{"compound": "interstitial O near the interface of SiO2 on Si0.5Ge0.5(001) strained to Si", "system": "2.4 Å into the amorphous SiO2 from interface 1, bonded to 2 Si at charge 0, bonded to 2 Si at charge -2", "method": "TASK", "remark": "one site in one model; one charge is only metastable; the defect moves or rebonds away from this site; its depth differs with its charge; the same calculation in HSE06 missed its lab check", "thermodynamic charge-state transition energy (0/-1) from the valence band top of Si0.5Ge0.5 [eV]": -0.53}